compound & space group & functional & result \\
\hline
magnesium tungsten oxide (MgW4O12) & P-42m & r²SCAN+U & computed E_g 0.00 eV \\
calcium gold antimonide (Ca2Au6Sb) & P-3m1 & DFT-r2SCAN & D(E_F) with spin-orbit interaction 0.32 per eV per atom \\
zirconium bismuth arsenide (Zr2BiAs) & R-3m & DFT-r2SCAN & average QTAIM atomic volume of Zr 15.8 Å³; average QTAIM atomic volume of Bi 35.0 Å³; average QTAIM atomic volume of As 26.7 Å³ \\
vanadium oxide (V25O32) & P1 & r²SCAN+U & m_e* 15.00 m_0 \\
Ti2Al & P63/mmc & DFT-r2SCAN & volume per atom 16.4 Å³ per atom \\
intermetallic Ca3Pd & Pnma & DFT-r2SCAN & spectral reflectance R(λ) at 450 nm 52 %; spectral reflectance R(λ) at 550 nm 67 %; spectral reflectance R(λ) at 633 nm 71 %; spectral reflectance R(λ) at 650 nm 71 % \\
intermetallic FeCo4Zn2 & Cmmm & DFT-r2SCAN & spectral reflectance R(λ) at 450 nm 53 %; spectral reflectance R(λ) at 550 nm 59 %; spectral reflectance R(λ) at 633 nm 59 %; spectral reflectance R(λ) at 650 nm 60 % \\
stillwellite-type PrGeBO5 & P31 & DFT-r2SCAN & m_e* 0.54 m_0 \\
yttrium nickel arsenide (Y2NiAs2) & P6_3/mmc & DFT-r2SCAN & worst-axis resistivity scaling figure of merit ρ_0 × λ 72.9 ×10⁻¹⁶ Ω m² \\
lanthanum technetium chloride (La2Tc2Cl) & P6_3/mmc & r²SCAN+rVV10 & unscreened intraband plasma energy 1.99 eV; lowest unscreened intraband plasma energy over electric-field directions 0.49 eV; lowest plasmon energy 11.13 eV; solar absorptance α_s (opaque) 52 %; visible light transmittance of a 10 nm film 33 %; hyperbolic bandwidth 0.00 eV \\
Rb6Au3ICl2 & C2/m & r²SCAN+rVV10 & Cl quadrupolar coupling constant C_Q (absolute value) 0.651 MHz; Cl NQR frequency ν_NQR (highest line) 0.350 MHz \\
ordered In0.5Ga0.5F2 & Cmcm & DFT-r2SCAN & occupation n_4p per Ga atom 0.6; Ga 4p-band center vs. VBM (occupied states) -5.93 eV; occupation n_2p per F atom 5.6; F 2p-band center vs. VBM (occupied states) -4.53 eV \\
Ba2SrRhO6 & Fm-3m & DFT-r2SCAN & largest on-site spin moment (sphere-integrated) 1.29 μB \\
C12H14CoN4O4S2 & P-1 & r²SCAN+rVV10 & average Co Bader charge 1.46 e; average C Bader charge 0.23 e; average O Bader charge -0.97 e; average N Bader charge -1.11 e; average H Bader charge 0.27 e; average S Bader charge 0.16 e \\
intermetallic ScZn3 & P6_3/mmc & DFT-r2SCAN & average Sc Bader charge 1.48 e; average Zn Bader charge -0.49 e \\
cesium silver plutonium chloride (CsAgPuCl5) & C2/c & r²SCAN+rVV10 & separation of the two highest valence bands in the VBM spin channel 0.00 eV; energy offset to the valence-band maximum of the other spin channel 1.39 eV \\